Calculated properties

Calculations on the reaction Ge2H6 → GeH2(GeH3)* + H* on Si0.5Ge0.5(100)-2×1 surface with one chlorine atom bonded to each end of every dimer (1.22 nm² surface unit cell) with r2SCAN+rVV10 (remark: not checked against measurements; one random arrangement of the alloy) yield a reaction energy (from the separated reactants to the adsorbed products) of 0.19 eV.
Calculations on bis(ethylcyclopentadienyl)ruthenium adsorbed on a full inhibitor layer of butanethiol (bound by BuSH → C4H9S* + ½ H2; 5.6 per nm²), less one molecule per cell, on clean TiN(100) surface (1.78 nm² surface unit cell) with transition-state theory on optB88-vdW//r2SCAN+rVV10 (remark: not checked against measurements; the reference layer relaxed to a lower form; with estimated vibrations) yield a log10 of the rate constant of molecular desorption in s⁻¹ (150 °C) of 9.6, a log10 of the rate constant of molecular desorption in s⁻¹ (250 °C) of 11.3 and a log10 of the rate constant of molecular desorption in s⁻¹ (350 °C) of 12.4.
Calculations on the 8-formula-unit anatase TiO2 cell containing 1 Nd_Ti and 1 F_O (lowest-energy configuration found, zero stress, space group Cm, ideal anatase axes with a ≤ b) with PBEsol (remark: the same calculation in r2SCAN+rVV10 missed its lab check; the cell is polar, so this may be a frozen ferroelectric's response) yield a soft-mode frequency along a of 127 cm-1, a soft-mode frequency along b of 27 cm-1, a soft-mode frequency along c of 298 cm-1, a soft-mode share of the ionic permittivity along a of 0.14, a soft-mode share of the ionic permittivity along b of 0.82 and a soft-mode share of the ionic permittivity along c of 0.13.
With r2SCAN+SOC + Boltzmann transport, we obtain for Pd5AgP (P4/mmm) (remark: the same calculation in r2SCAN missed its lab check) a phonon-limited resistivity at 673 K (along a) of 22.8 μΩ cm, a phonon-limited resistivity at 673 K (along c) of 26.8 μΩ cm and a phonon-limited resistivity at 673 K (averaged over directions) of 24.0 μΩ cm.
Calculations on one Ga atom on free-standing monolayer 1H-WSe2 with two Se vacancies, one in each face and as close as they can be (where it lands, in a periodic sheet of 79 atoms) with r2SCAN+rVV10 yield a highest filled level relative to the vacuum (on the atom's side) of -4.71 eV and a lowest empty level relative to the vacuum (on the atom's side) of -4.30 eV.
Calculations on a single platinum atom substituted into the tungsten lattice 3.1 Å beneath the (100) face with BEEF-vdW on rescaled rev-vdW-DF2 geometries (remark: the same calculation in rev-vdW-DF2 missed its lab check on pure metals) yield a substitution energy (Pt taken from solid Pt, W returned to solid W) of 1.14 eV and a segregation energy (from the like site 4.6 Å deep, negative if this site is favored) of 0.28 eV.
Calculations on interstitial H in amorphous In-Ga-Zn oxide (In:Ga:Zn = 1:1:2) (162-atom sample no. 5, Fermi level at the conduction band minimum, against ½H2) with r2SCAN (remark: a learned potential made the glass; not checked against measurements) yield a formation energy at the most stable site (charge +1) of -1.21 eV and a formation energy at the most stable site (charge -1, counting only the hydride at -1) of 0.98 eV.
With r2SCAN on r2SCAN+rVV10 geometries, we obtain for a C atom (in C2H8N, which has no bond to the surface; bonded to 3 H and N; one of 2 alike) of reacted HNMe2 (turned into C2H8N (with H from the slab, with no bond to the surface)) on amorphous SiO2 surface at a coverage of 4.1 OH per nm² (areal coverage of 0.69 per square nanometer) (remark: one small patch, and a learned potential made the glass; the surface is metastable, as it has a lower form; other products may be lower) a Bader charge of C (ground state) of 0.28 e, a Bader charge of C (with the core hole, counting its charge) of -0.81 e, an adsorbate's gain of Bader electrons with the core hole (which overstates the charge transfer) of 0.08 and a range of the initial-state C 1s shifts over the like atoms (highest less lowest) of 0.14 eV.